Computed values

According to HSE06 on r2SCAN geometries, an O atom (neighbours Zn at 2.01 Å (which has 3 O), Ga at 2.02 Å (4 O), Zn at 2.08 Å (4 O), In at 2.19 Å (5 O); 2.51 Å from the defect) at an O vacancy holding one H (charge +1; as H on metal; the missing O was bonded to 1 In, 1 Ga and 1 Zn; nearest metals Ga at 1.8 Å, Zn at 1.9 Å, In at 2.2 Å, Zn at 3.2 Å and Ga at 3.2 Å) in amorphous InGaZnO4 (cooled at 270 K/ps) (remark: such values missed their lab check; a learned potential made the glass) has a ¹⁷O quadrupolar coupling constant C_Q of 6.07 MHz and an asymmetry parameter η of the electric field gradient tensor of 0.24.